PBEsol gives trigonal MgPd<sub>3</sub>Sc<sub>2</sub> in #164 a formation energy of -0.85 eV/atom.